First-principles data

Compound & Symmetry & System & Theory & Remark & Result \\
\hline
α-cristobalite SiO2(101) with 4.9 single silanols per nm² & - & band of the antisymmetric deformation of CH3 bonded to Ga (4 modes per cell) at the reacting site after the step O-SiMe3* + GaMe3 → O-GaMe2* + SiMe4 (earlier: SiMe3(NMe2) binds at O-H and loses NMe2 as HNMe2), 1.6 nm² cell & r²SCAN+rVV10 & such values missed their lab check in r2SCAN+rVV10; the product may have lower forms & lowest harmonic normal-mode frequency within the band 1440 cm-1; highest harmonic frequency in the band 1454 cm-1 \\
fluorinated α-Al2O3(1-102), with 8.2 terminal F and 8.2 bridging F per nm² & - & surface F atom (bonded to Al, and to Hf of the adsorbate; 0.1 Å below the adsorbate-free surface's top heavy atom; F-Al 1.75 Å, F-adsorbate Hf 2.12 Å) beside reacted HfCl4 (split into Cl3Hf (on F) and Cl (on Al)), coverage 0.82 per nm² & PBEsol ΔSCF on r²SCAN+rVV10 geometries & its lab check passed, but had no case like this; the surface is metastable, as it has a lower form; other products may be lower & F 1s core-level binding energy (CLBE, from the surface's pre-adsorption vacuum level, aligned to one measured peak) 695.59 eV \\
reaction in which HF cleaves the Ti–N bond of TiF3-NH2, a model fragment of an oxidised titanium nitride surface, in an aqueous medium & - & 3 extra explicit H2O, [etchant] = 1 M, incoming ligand coordinates to the metal first & ωB97M-V/C-PCM//B3LYP-D4 & this method missed its lab check; the metal has fewer neighbors than in many solids, so may react far more easily than its film; the metal may hold too few waters; ωB97M-V's barriers on metals are below measured ones & free energy of activation ΔG_act (25 °C, max. rise from reactants or any prior minimum) 64.7 kJ mol⁻¹; common logarithm of the transition-state theory (TST) rate per bond per second in 1 molar etchant at 25 °C 1.5 \\
heterobilayer of parallel GaSe-type AlSe stacked on HfSe2 in the AbC BccB configuration & - & bottom-up stacking notation, uppercase anions, strained into a commensurate 1×1 cell & optB86b-vdW & not checked against measurements & Δφ (electrostatic potential in vacuum, above minus below) 31.1 mV; interlayer shear mode of rigid layers 11.4 cm-1; rigid-layer breathing mode frequency 28.9 cm-1 \\
gaseous Ni(CO)2(N2) & - & name: dicarbonyl(dinitrogen)nickel & CCSD(T)//ωB97X-D3(BJ) & not checked against measurements & electron affinity at the fixed neutral geometry 0.50 eV; adiabatic electron affinity 0.75 eV; negative-ion vertical detachment energy 0.74 eV \\
4H-SiC(000-1) with one H on each top C atom, after adsorbing 4.1 H per nm² & - & periodic surface cell, 0.98 nm² in area & r²SCAN+rVV10 & a rebuilt layer, which a real surface needn't reach; on the hexagonally stacked one of this polytype's two terraces & avg. Bader partial charge prior to modification, surface Si binding 1 added H 2.91 e; Q_Bader (mean, after modification) of surface Si bonded to 1 added H 2.85 e; starting mean length of the surviving Si–C back bonds at surface Si to which 1 added H will be bonded 1.873 Å; average backbond length to C after the modification for surface Si bound to 1 of the added H (intact backbonds only) 1.897 Å \\
ZrB2 & P6/mmm & Sn at the Zr position & RPBE on r²SCAN geometries & not checked against measurements; may not be converged with the cell's size & solution energy of Sn relative to bulk Sn and bulk Zr 6.41 eV \\
HfSiO4/Si(001) interface & - & Si dangling bond (backed by two Si and one O) (charge +1; 1.0 Å into the Si from the interface; nearest its centre are Si at 0.0 Å, O at 1.6 Å and Si at 2.3 Å) in a stack & PBEsol on HSE06 geometries & atoms' shifts narrowly missed their lab check; one small model of the interface & defect-induced initial-state O 1s core-level shift for one atom 4.1 Å from the defect center 0.33 eV; defect-induced initial-state O 1s core-level shift for one atom 4.2 Å from the defect center 0.09 eV \\
the gas-phase ligand exchange HfI4 + Al(N(CH3)2)3 → Hf(N(CH3)2)I3 + Al(N(CH3)2)2I & - & - & ωB97M-V//ωB97X-D3(BJ) & not checked against measurements & heat of reaction ΔH at 298 K -30.6 kJ mol⁻¹; ΔG of reaction at 100 °C and 1 bar -44.7 kJ mol⁻¹; ΔG of reaction at 200 °C and 1 bar -48.4 kJ mol⁻¹; ΔG of reaction at 300 °C and 1 bar -52.1 kJ mol⁻¹; ΔG of reaction at 400 °C and 1 bar -55.9 kJ mol⁻¹ \\
initially bare Si(111), with adatoms and rest atoms (2×2), then modified (added H: 1.3 per nm²) & - & recoil ejection of SiH from the surface, COM kick to SiH along the outward normal, E_recoil = 9.114 eV, 3 Si-Si bonds to slab, group's Si at depth 1.49 Å from topmost atom, A_cell = 1.54 nm², T = 0 K, one run & r²SCAN molecular dynamics & - & ΔE_pot at 7.05 fs 1.01 eV; ΔE_pot at 14.73 fs 3.26 eV; ΔE_pot at 23.81 fs 5.16 eV; ΔE_pot at 35.09 fs 6.03 eV; ΔE_pot at 50.49 fs 6.56 eV; ΔE_pot at 70.29 fs 7.42 eV \\
amorphous indium gallium oxide with an atomic In:Ga ratio of 1:2 & - & H atom (of a hydroxyl; nearest O at 0.999 and 1.55 Å; its O has Ga at 1.86 Å (which has 4 O), Ga at 1.90 Å (4 O)) at interstitial H (charge -1; as a hydroxyl; nearest metals Ga at 2.4 Å, Ga at 2.5 Å, Ga at 2.5 Å, In at 2.9 Å and Ga at 3.2 Å) & HSE06 on r²SCAN geometries & such values missed their lab check, which had only other elements; a learned potential made the glass; metals trap two of the electrons, and in HSE06 such forms are almost never as stable as charge +1 & quadrupolar coupling C_Q(²H) 0.192 MHz; quadrupole asymmetry parameter η 0.05 \\
reactant complex of the gas-phase abstraction Rh(EtCp)(CO)2 + H → Rh(cyclo[C(CHCH3)CHCHCHCH])(CO)2 + H2 & - & calculated as a doublet & ωB97X-D3(BJ) & - & length of the C–H bond that is cleaved in the reaction 1.10 Å; MBO(C–H) for the bond broken during the reaction 0.94; internuclear distance R(H–H) of the bond created by the reaction 3.25 Å; bond order (Mayer) of the H-H bond created by the reaction 0.00 \\